| formula | case | method | remark | lg(k/s⁻¹) for the reaction starting from the adsorbed state, 400 °C |
|---|---|---|---|---|
| a-SiO<sub>2</sub> with an OH site density of 4.1 sites/nm² | reaction [C11H19O2]* + MoCl5 → Cl* + [C11H19O2]MoCl4 at a full inhibitor layer of 2,2,6,6-tetramethyl-3,5-heptanedione (enol) (bound by Hthd + OH* → C11H19O2* + H2O; 1.4 per nm²), A = 1.45 nm², P = 10 Pa | transition-state theory on HSE06-D3(BJ)//r2SCAN+rVV10 | not checked against measurements; from a constrained structure, not a true saddle; one patch of a glass that a learned potential made; the reference layer relaxed to a lower form; the slab has a lower form; with estimated vibrations | -18.8 |